Calculated properties

AgIS₃ (Pmna) / r²SCAN+rVV10 / net magnetic moment μ 0.00 μB per atom
Bi₅Cu₄S₁₀ (C2/m) / r²SCAN / net magnetic moment μ 0.00 μB per atom
CoF₆Pb (C2/m) / r²SCAN+U / net magnetic moment μ 0.00 μB per atom
Sr3Cr2Re2O12 (P-4m2) / r²SCAN / net magnetic moment μ 0.21 μB per atom